{"formula": "antipolar orthorhombic (Pbca) ZrO2 with Y on 3.12% of the cation sites, Sc on 3.12% of the cation sites and compensating vacancies on 1.56% of the O sites", "case": "stress-free, one quasi-random Zr30YScO63 cell", "xc": "r2SCAN meta-GGA", "remark": "not checked against measurements", "pseudocubic short-axis length [Å]": 5.057, "intermediate pseudocubic lattice parameter [Å]": 5.118, "longest cell edge in the pseudocubic setting [Å]": 5.271}
{"formula": "ZrO2 in the antipolar Pbca phase with Si substituting on 6.25% of cation sites and uncompensated V_O on 1.56% of O sites", "case": "fully relaxed Zr30Si2O63 supercell, one special quasi-random structure", "xc": "r2SCAN meta-GGA", "remark": "not checked against measurements", "pseudocubic short-axis length [Å]": 5.037, "intermediate pseudocubic lattice parameter [Å]": 5.104, "longest cell edge in the pseudocubic setting [Å]": 5.248}